Computed values

With r2SCAN, we obtain for tetragonal Al7N5P2 (#119) a density of 2.993 g/cm³, a mean distance to the nearest neighbour of 1.985 Å, a lattice constant a of 3.320 Å, a lattice constant c of 32.31 Å and a mean distance from the Al site to its first shell of neighbours of 1.938 Å.